First-principles data

* Ca3 In2 O6 in Pbam, (101) slab: r2SCAN E_surf 1.34 J/m2
* Bi5 La3 Mg1 in P63/mcm, (10-10) slab: r2SCAN+rVV10 E_surf 0.64 J/m2
* B1 Er1 Ni1 Rh2 in P4/mmm, (110) slab, no spin: r2SCAN E_surf 2.34 J/m2
* Ba1 La2 O5 Zn1 in I4/mcm, (101) slab: r2SCAN E_surf 1.05 J/m2
* Cs2 Hf3 Se6 in C2/m, (131) slab: r2SCAN+rVV10 E_surf 0.38 J/m2
* O2 Sn3 Sr9 in P-3m1, (01-11) slab: r2SCAN (remark: perhaps lowered by a distortion) E_surf 0.65 J/m2
* Hf2 Pd3 Zn1 in P-3m1, (0001) slab: r2SCAN E_surf 1.35 J/m2
* Hg1 Rh4 Y3 in R-3m, (10-10) slab: PBEsol E_surf 1.59 J/m2
* CrB-type SrSi, (010) slab: r2SCAN+rVV10 E_surf 0.55 J/m2
* DyNi6Si4 in P-6m2, (30-31) surface, no spin: r2SCAN E_surf 1.87 J/m2
* ordered inverse spinel Zn2TiO4, (001) slab: r2SCAN (remark: may be polar) E_surf 1.63 J/m2
* In3Se4 in I-42m, (103) surface: r2SCAN+rVV10 E_surf 0.29 J/m2
* Hg1 Mg1 S1 Se1 in P3m1, (01-13) slab: r2SCAN+rVV10 (remark: may be polar) E_surf 0.55 J/m2
* Zn5SeS4 in I-4, (130) surface: r2SCAN+rVV10 E_surf 0.85 J/m2
* Mo4 Ru1 in R-3m, (10-11) slab: r2SCAN E_surf 2.99 J/m2
* Ca1 In4 Ir1 in Pmma, (012) slab: r2SCAN E_surf 0.90 J/m2